When a neutral O-site vacancy (3-fold site) in VNbO4 (C2/c, monoclinic) (24-atom cell) is calculated with HSE06 hybrid DFT, the computed widest gap near the Fermi level is 1.370 eV, the computed gap between filled and empty levels is 1.370 eV, the net spin moment of the cell is 8 μB and the largest spin moment on one atom is 2.037 μB.

We ran r2SCAN meta-GGA on AgSn4Sb5 (I4/mmm) and found that its lattice constant a is 4.295 Å and its lattice constant c is 30.19 Å.

We ran DFT (PBEsol) on a thin (110)-oriented layer of RuPt3 (about 10 Å thick ({100} on the underlying cubic axes), with Au for the outermost Pt) and found that its density of states within about 0.2 eV of the Fermi level is 1.163 states/eV per atom, its spin polarisation near the Fermi level is 4.29 % and its largest spin moment on one atom is 1.021 μB.

When an In-on-Sb substitution in LaRhNiSnSb (Cmme, orthorhombic) (1 in 6) is calculated with HSE06 hybrid DFT (remark: doubtful: it includes the strain energy of another functional's geometry), the substitution energy is 1.09 eV.

When a nanosheet of TaGaOCl4 (C2, monoclinic) (1 layer) is calculated with HISS+SOC, the computed band gap is 3.16 eV.

When the (010) face of La2InGe (Amm2, orthorhombic) (9.2 Å film) is calculated with HSEsol, the computed band gap is 0.00 eV.

When the (11-20) surface of GaAlBi2 (R3m) (4.5 Å film) is calculated with PET-MAD-S 1.6 (machine-learned potential), the surface energy is 0.39 J/m2.

We ran PET-OMat-S (machine-learned potential) on Fe5Co3PtNi (P4mm) and found that its lowest optical phonon at the zone centre (negative if imaginary) is 59.47 cm⁻¹.

We ran r2SCAN+D3(BJ) on Y4N2STe2 (C2/m, monoclinic) and found that its electron effective mass is 0.63 m_e.

We ran HSE06 hybrid DFT on AlGaNb2O8 (Cm, monoclinic) and found that its volume is 12.0 Å³/atom.

When the (10-10) face of ScHf2N3 (P-3m1, trigonal) (13.7 Å film) is calculated with HSE06 hybrid DFT (remark: doubtful: it includes the strain energy of another functional's geometry), the surface energy is 3.03 J/m2.

When the (010) face of CrNiP (Pnma, orthorhombic) (5.2 Å film) is calculated with DFT (PBEsol) (remark: not the ground state), the work function is 4.75 eV.

When a Bi-on-Te substitution (site 3 of 3) in Pb2SeTe (Pm, monoclinic) (1 in 6) is calculated with HSE06 hybrid DFT, the substitution energy is 1.75 eV.

When Ti6W3Co2Ni (Cmmm, orthorhombic) is calculated with r2SCAN meta-GGA, the mean distance to the nearest neighbour is 2.626 Å, the lattice constant a is 4.354 Å, the lattice constant b is 13.05 Å, the lattice constant c is 6.132 Å, the mean distance from Co to its 8 nearest neighbours is 2.624 Å and the mean distance from Ni to its 8 nearest neighbours is 2.636 Å.

We ran BEEF-vdW on Al substituting for Zn in SrLa3Zn2 (P4/mmm) (1 in 8) and found that its density of states within about 0.4 eV of the Fermi level is 1.229 states/eV per atom.

We ran DFT (PBEsol) on a neutral As-site vacancy (site 1 of 3) in Ga6AlAs7 (R3, rhombohedral) (42-atom cell) and found that its computed gap between filled and empty levels is 0.000 eV.